DFT results

silicon, C–Co complex (C_Si–Co_i), charge 0, spin 1/2, about C2v symmetry, nucleus: Si with 4 Si at 2.36 to 2.44 Å, 4.7 Å from the atom with the most spin, mean of 2 alike / PBEsol on HSE06 geometries / net spin on the atom (in its Voronoi cell): 0.000 electrons